Calculated properties

- orthorhombic antipolar HfO<sub>2</sub> (space group No. 61, Pbca) containing carbon on 12.5% of its cation sites, fully relaxed Hf<sub>28</sub>C<sub>4</sub>O<sub>64</sub> supercell, one special quasi-random structure: r2SCAN (remark: not checked against measurements) relative energy with respect to the monoclinic phase 91.1 meV per formula unit
- nonpolar orthorhombic Pbcn polymorph of HfO<sub>2</sub> at an Sn cation fraction of 37.5%, fully relaxed Hf<sub>20</sub>Sn<sub>12</sub>O<sub>64</sub> supercell, one special quasi-random structure: r2SCAN+rVV10 (remark: not checked against measurements; the monoclinic phase is strongly distorted) relative energy with respect to the monoclinic phase -19.8 meV per formula unit
- orthorhombic antipolar HfO<sub>2</sub> (space group No. 61, Pbca) containing germanium on 18.8% of its cation sites, fully relaxed Hf<sub>26</sub>Ge<sub>6</sub>O<sub>64</sub> supercell, one special quasi-random structure: HSE06 on r2SCAN+rVV10 geometries (remark: not checked against measurements; the monoclinic phase is strongly distorted) relative energy with respect to the monoclinic phase 142.6 meV per formula unit
- orthorhombic antipolar ZrO<sub>2</sub> (space group No. 61, Pbca) containing silicon on 12.5% of its cation sites, fully relaxed Zr<sub>28</sub>Si<sub>4</sub>O<sub>64</sub> supercell, one special quasi-random structure: r2SCAN (remark: not checked against measurements; the monoclinic phase is strongly distorted; a more distorted form of the stress-free monoclinic phase is lower) relative energy with respect to the monoclinic phase 87.7 meV per formula unit
- antipolar orthorhombic (Pbca) HfO2 with Ge on 25% of the cation sites, stress-free, one quasi-random Hf24Ge8O64 cell: HSE06 on r2SCAN+rVV10 geometries (remark: not checked against measurements; the monoclinic phase is strongly distorted) relative energy with respect to the monoclinic phase 146.7 meV per formula unit
- nonpolar orthorhombic Pbcn polymorph of Hf<sub>0.5</sub>Zr<sub>0.5</sub>O<sub>2</sub> at an Si cation fraction of 18.8%, fully relaxed Hf<sub>13</sub>Zr<sub>13</sub>Si<sub>6</sub>O<sub>64</sub> supercell, one special quasi-random structure: r2SCAN+rVV10 (remark: not checked against measurements; the monoclinic phase is strongly distorted) relative energy with respect to the monoclinic phase 42.6 meV per formula unit
- Hf<sub>0.5</sub>Zr<sub>0.5</sub>O<sub>2</sub>, tetragonal, S.G. P42/nmc, 25% of cation sites occupied by Ge, fully relaxed Hf<sub>12</sub>Zr<sub>12</sub>Ge<sub>8</sub>O<sub>64</sub> supercell, one special quasi-random structure: r2SCAN+rVV10 (remark: this method missed its lab check; the monoclinic phase is strongly distorted; the tetragonal cell is distorted, and is tetragonal only on average) relative energy with respect to the monoclinic phase -7.7 meV per formula unit
- antipolar orthorhombic (Pbca) HfO2 with Si on 12.5% of the cation sites, with the dopants clustered on neighbouring sites, relaxed lattice, Hf<sub>28</sub>Si<sub>4</sub>O<sub>64</sub> simulation cell: r2SCAN (remark: not checked against measurements; the monoclinic phase is strongly distorted) relative energy with respect to the monoclinic phase 109.6 meV per formula unit
- antipolar orthorhombic (Pbca) ZrO<sub>2</sub> doped with 18.8 cat.% Nd, charge-compensated by oxygen vacancies on 4.69% of the O sites, fully relaxed Zr<sub>26</sub>Nd<sub>6</sub>O<sub>61</sub> supercell, one special quasi-random structure: PBEsol (remark: not checked against measurements) relative energy with respect to the monoclinic phase 0.4 meV per formula unit
- orthorhombic antipolar ZrO<sub>2</sub> (space group No. 61, Pbca) containing silicon on 18.8% of its cation sites, fully relaxed Zr<sub>26</sub>Si<sub>6</sub>O<sub>64</sub> supercell, one special quasi-random structure: r2SCAN+rVV10 (remark: not checked against measurements; the monoclinic phase is strongly distorted; a more distorted form of the stress-free monoclinic phase is lower) relative energy with respect to the monoclinic phase 137.8 meV per formula unit
- non-polar orthorhombic (Pbcn) HfO2 with Ti on 37.5% of the cation sites, stress-free, one quasi-random Hf20Ti12O64 cell: HSE06 on r2SCAN+rVV10 geometries (remark: not checked against measurements) relative energy with respect to the monoclinic phase -17.2 meV per formula unit
- Hf<sub>0.5</sub>Zr<sub>0.5</sub>O<sub>2</sub> in the tetragonal P42/nmc phase with 9.38% yttrium and 9.38% phosphorus substitution on the cation sublattice, fully relaxed Hf<sub>13</sub>Zr<sub>13</sub>Y<sub>3</sub>P<sub>3</sub>O<sub>64</sub> supercell, one special quasi-random structure: HSE06 on r2SCAN+rVV10 geometries (remark: the same calculation in r2SCAN+rVV10 missed its lab check; a more distorted form of the stress-free monoclinic phase is lower; the tetragonal cell is distorted, and is tetragonal only on average) relative energy with respect to the monoclinic phase -114.9 meV per formula unit
- Ge:ZrO<sub>2</sub>, tetragonal P42/nmc, 12.5% cation-site substitution, dopants ordered into adjacent cation planes in turn perpendicular to the polar-phase b axis, relaxed lattice, Zr<sub>28</sub>Ge<sub>4</sub>O<sub>64</sub> simulation cell: HSE06 on r2SCAN+rVV10 geometries (remark: the same calculation in r2SCAN+rVV10 missed its lab check; the monoclinic phase is strongly distorted) relative energy with respect to the monoclinic phase 12.5 meV per formula unit
- HfO<sub>2</sub>, tetragonal, S.G. P42/nmc, 12.5% of cation sites occupied by Si, fully relaxed Hf<sub>28</sub>Si<sub>4</sub>O<sub>64</sub> supercell, one special quasi-random structure: PBEsol (remark: the same calculation in r2SCAN+rVV10 missed its lab check; the monoclinic phase is strongly distorted; the tetragonal cell is distorted, and is tetragonal only on average) relative energy with respect to the monoclinic phase 28.2 meV per formula unit